DFT results

Task: estimate the r²SCAN+rVV10 result for the (1 1 0) Zr<sub>4</sub>N surface in Cmce (11.1 Å film).
Answer: surface energy 2.56 J/m²

Task: estimate the hybrid DFT (HSE06) result for the (1 0 0) HfPd<sub>2</sub>Cu surface in Pmmn (6.8 Å film) (remark: doubtful: it includes the strain energy of another functional's geometry).
Answer: surface energy 1.60 J/m²

Q: What does optB86b-vdW give for the (1 0 0) UCoP<sub>2</sub> surface in P4/nmm (7.3 Å film) (remark: doubtful: it includes the strain energy of another functional's geometry)?
A: The surface energy is 1.84 J/m².

Q: What does WC give for the (001) surface of TaRu2 in I41/amd (18.0 Å film) (remark: doubtful: it includes the strain energy of another functional's geometry)?
A: The surface energy is 3.09 J/m².

Task: estimate the DFT (r2SCAN) result for the (10-10) Pd<sub>6</sub>InBi<sub>2</sub> surface in P-62m (13.0 Å film).
Answer: surface energy 0.95 J/m²

Task: estimate the DFT-LDA result for the (11-20) B<sub>2</sub>PSb surface in R3m (6.9 Å film) (remark: doubtful: it includes the strain energy of another functional's geometry).
Answer: surface energy 1.41 J/m²

Task: estimate the hybrid DFT (HSE06) result for the (1 1 0) Sc<sub>4</sub>WRu<sub>5</sub> surface in P4/mmm (4.4 Å film) (remark: doubtful: it includes the strain energy of another functional's geometry).
Answer: surface energy 2.19 J/m²

Task: estimate the DFT-LDA result for the (1 1 0) TiMnRhCo surface in F-43m (8.4 Å film) (remark: doubtful: it includes the strain energy of another functional's geometry).
Answer: surface energy 2.46 J/m²

Task: estimate the DFT (PBEsol) result for the (100) surface of BaInGa2Ge in C2 (4.8 Å film).
Answer: surface energy 0.61 J/m²

Q: What does DFT (PBEsol) give for the (1 0 0) Bi<sub>2</sub>SSe<sub>2</sub> surface in Pnma (11.5 Å film)?
A: The surface energy is 0.17 J/m².

Q: What does r²SCAN+SOC give for the (110) surface of Zr2PdGa in P4/mmm (8.5 Å film)?
A: The surface energy is 1.60 J/m².

Q: What does rev-vdW-DF2 give for the (11-20) TiZnGa surface in P-6m2 (8.4 Å film) (remark: doubtful: it includes the strain energy of another functional's geometry)?
A: The surface energy is 1.53 J/m².

Task: estimate the HSE03+SOC result for the (10-10) surface of CaTaN2 in R-3m (5.4 Å film) (remark: doubtful: it includes the strain energy of another functional's geometry).
Answer: surface energy 1.92 J/m²

Task: estimate the WC result for the (10-10) Ba<sub>6</sub>Pt<sub>2</sub>Au surface in P-31m (6.8 Å film) (remark: doubtful: it includes the strain energy of another functional's geometry).
Answer: surface energy 0.71 J/m²

Q: What does DFT (PBEsol) give for the (11-20) facet of Sc<sub>2</sub>C (discandium carbide) in R-3m (13.2 Å film)?
A: The surface energy is 1.82 J/m².

Q: What does hybrid DFT (HSE06) give for the (0 1 0) AuGaS<sub>2</sub> surface in Cc (8.4 Å film)?
A: The surface energy is 0.27 J/m².

Task: estimate the hybrid DFT (HSE06) result for the (10-10) ScNb<sub>2</sub>B<sub>6</sub> surface in P6/mmm (18.6 Å film) (remark: doubtful: it includes the strain energy of another functional's geometry).
Answer: surface energy 3.84 J/m²

Q: What does hybrid DFT (HSE06) give for the (0 0 1) Hf<sub>3</sub>ZnGa<sub>3</sub> surface in C2/m (12.3 Å film) (remark: doubtful: it includes the strain energy of another functional's geometry)?
A: The surface energy is 2.03 J/m².

Task: estimate the DFT (PBEsol) result for the (1 0 0) Zr<sub>2</sub>N<sub>2</sub>O surface in C2/m (9.5 Å film).
Answer: surface energy 1.09 J/m²

Q: What does MACE-MPA-0 (machine-learned potential) give for the (110) surface of MoNi2Al in P4/mmm (7.6 Å film)?
A: The surface energy is 2.05 J/m².

Task: estimate the DFT (PBEsol) result for the (001) surface of NaCdSbS3 in C2/c (16.5 Å film).
Answer: surface energy 0.14 J/m²

Task: estimate the DFT (r2SCAN) result for the (110) surface of ZrPd2In in P4/mmm (4.8 Å film).
Answer: surface energy 1.07 J/m²

Task: estimate the DFT (PBEsol) result for the (100) surface of Fe7Co in I4/mmm (4.0 Å film).
Answer: surface energy 2.82 J/m²

Task: estimate the DFT (PBEsol) result for the (0 1 0) InGeTe<sub>3</sub> surface in P2<sub>1</sub>/m (6.4 Å film).
Answer: surface energy 0.36 J/m²

Q: What does DFT (PBEsol) give for the (1 0 1) γ-zirconium monohydride surface in P4<sub>2</sub>/mmc (5.4 Å film)?
A: The surface energy is 1.69 J/m².

Task: estimate the hybrid DFT (HSE06) result for the (0 1 0) YSbS<sub>3</sub> surface in P2<sub>1</sub>/m (10.1 Å film).
Answer: surface energy 0.39 J/m²

Q: What does DFT (PBEsol) give for the (1 0 0) Mg<sub>8</sub>Pt<sub>2</sub>Bi<sub>3</sub> surface in Cmmm (13.4 Å film) (remark: doubtful: the cell, or its vacuum, may be too small for this result)?
A: The surface energy is 0.63 J/m².

Q: What does r²SCAN+D3(BJ)-ATM give for the (1 0 1) YRh<sub>2</sub>Zn<sub>2</sub> surface in P4/mbm (11.2 Å film) (remark: doubtful: the cell, or its vacuum, may be too small for this result)?
A: The surface energy is 1.40 J/m².

Q: What does r²SCAN+SOC give for the (0 0 1) Au<sub>5</sub>Ag<sub>2</sub>In<sub>3</sub> surface in C2/c (5.2 Å film) (remark: doubtful: it includes the strain energy of another functional's geometry)?
A: The surface energy is 0.72 J/m².

Task: estimate the hybrid DFT (HSE06) result for the (1 0 1) InGa<sub>2</sub>Sn surface in P4/nmm (8.2 Å film) (remark: doubtful: it includes the strain energy of another functional's geometry).
Answer: surface energy 0.26 J/m²

Q: What does hybrid DFT (HSE06) give for the (11-20) surface of SrCaAu2Sn2 in P-3m1 (9.6 Å film) (remark: doubtful: it includes the strain energy of another functional's geometry)?
A: The surface energy is 0.87 J/m².

Q: What does DFT (r2SCAN) give for the (10-10) In<sub>2</sub>Sn<sub>7</sub> surface in P-31m (19.7 Å film) (remark: doubtful: this method may have relaxed the cell to another structure than the given one)?
A: The surface energy is 0.28 J/m².